compound  symmetry  case  theory  remark  result
BaSrNF  R3m  -  DFT-PBE  doubtful  lowest Γ-point phonon frequency excluding acoustic modes (imaginary reported as negative) 76.25 cm⁻¹
HfTa2C3  Immm  -  vdW-DF-C09  -  DOS within ~0.4 eV of EF 0.276 states/eV per atom
TaVO5  P21/m  N substituting for O (next to 1 V), 5% N  r2SCAN+D3(BJ)-ATM  -  net spin magnetic moment per cell 1 μB; highest spin magnetic moment among all atomic sites 0.509 μB
Pt2SSe2Te  P3m1  Cl substituting for Te, 25% Cl  DFT-r2SCAN  -  DOS within ~0.4 eV of EF 0.257 states/eV per atom
Sn3Si4Ge7  I-4m2  neutral Ge antisite on the Si site (Ge_Si) (site 2 of 2), 28-atom cell, from the pure elements  DFT (LDA)  doubtful: it includes the strain energy of another functional's geometry  E_form -0.2 eV
InSbTe3  R3m  sheet, 3 layers  PBE+D3(BJ)  -  avg. NN distance rNN 2.973 Å; thickness excluding van der Waals radii 26.66 Å; mean layer spacing 9.787 Å
Mg3RuC4  Immm  (100) surface plane, 5.1 Å film  DFT-PBEsol  -  DOS within ~0.2 eV of EF 0.560 states/eV per atom
tetragonal yttrium dicarbide  I4/mmm  (100) surface plane, 5.4 Å film  DFT-r2SCAN  -  avg. NN distance rNN 1.685 Å; film thickness t from the outermost nuclear positions 3.848 Å; shortest interatomic distance 1.268 Å
InGaAlAs3  Imm2  -  DFT-PBEsol  -  me* 0.04 m_e
HfSn3S8  P-3m1  -  rVV10  -  calculated lowest direct band-gap energy E_dir 0.462 eV
molybdenum ditelluride  P2_1/m  sheet, 2 layers  PBE+D3(BJ)  -  cleavage energy 0.6 J m-2
Pb4SnSe5  I4/mmm  -  SevenNet-l3i5 (machine-learned potential)  -  Voigt–Reuss–Hill shear modulus 21.38 GPa; E_Hill 55.50 GPa; elastic stiffness coefficient c11 73.14 GPa; elastic stiffness coefficient c12 47.45 GPa; elastic stiffness coefficient c13 16.64 GPa; elastic stiffness coefficient c33 103.7 GPa